DFT results

crystal & symmetry & case & functional & remark & substitution energy [eV] \\
\hline
fluorite-type PtAl2 & Fm-3m & Ge substituting for Pt, 1 in 16 & SG4 & doubtful & 1.68 \\
In$_{3}$GaSe$_{4}$ & P3m1 & mercury-on-gallium substitution ($\mathrm{Hg_{Ga}}$), 1 out of 4 & rev-vdW-DF2 & - & 0.96 \\
CaTeO4 & P2/c & Mg substituting for Ca, 1 in 8 & HSE06 & - & 1.48 \\
Ru$_{3}$RhAl$_{4}$ & P4/mmm & cadmium-on-aluminum substitution ($\mathrm{Cd_{Al}}$) (next to 4 Rh and 4 Ru), 1 out of 16 & TM & doubtful: it includes the strain energy of another functional's geometry & 2.73 \\
LaY$_{2}$In$_{9}$ & P4/mmm & scandium-on-yttrium substitution ($\mathrm{Sc_{Y}}$), 1 out of 4 & PBEsol & - & 0.54 \\
Ti$_{4}$SnPN$_{2}$ & P$\bar{6}$m2 & zirconium-on-titanium substitution ($\mathrm{Zr_{Ti}}$) (site 2 of 2), 1 out of 16 & LDA & doubtful: it includes the strain energy of another functional's geometry & 0.20 \\
KBiO$_{2}$ & C2/c & tin-on-bismuth substitution ($\mathrm{Sn_{Bi}}$), 1 out of 8 & r2SCAN & - & 0.11 \\
Y$_{2}$Se$_{2}$Te & Immm & phosphorus-on-tellurium substitution ($\mathrm{P_{Te}}$), 1 out of 7 & SevenNet-0+D3(BJ) (machine-learned potential) & - & 0.83 \\
Pb2Sn2Se3Te & Pmmm & Bi substituting for Sn, 1 in 8 & MS2 & doubtful: it includes the strain energy of another functional's geometry & 0.61 \\
CaGa4O7 & C2/c & Ge substituting for O (site 1 of 4), 1 in 14 & N12 & - & 6.81 \\
SnSi$_{3}$C$_{2}$Ge$_{2}$ & Pm & niobium-on-tin substitution ($\mathrm{Nb_{Sn}}$) (site 1 of 2), 1 out of 4 & PET-OMAD-S (machine-learned potential) & - & 0.30 \\
Ca$_{2}$Ni$_{12}$P$_{7}$ & P$\bar{6}$ & strontium-on-calcium substitution ($\mathrm{Sr_{Ca}}$) (15-fold site), 1 out of 4 & rVV10 & doubtful: it includes the strain energy of another functional's geometry & 0.70 \\
La$_{2}$PdSi$_{3}$ & P6/mmm & arsenic-on-silicon substitution ($\mathrm{As_{Si}}$), 1 out of 12 & r2SCAN & - & -0.41 \\
K2NiF4-type dicalcium silicate & I4/mmm & magnesium-on-calcium substitution ($\mathrm{Mg_{Ca}}$), 1 out of 10 & OFR2 & - & 2.01 \\
beta-tungsten monoboride & - & vanadium-on-tungsten substitution, 1 out of 14 & HSE06 & - & -1.58 \\
YIrO$_{5}$ & C2/c & sulfur-on-oxygen substitution ($\mathrm{S_{O}}$) (site 1 of 3), 1 out of 20 & r2SCAN & - & 2.18 \\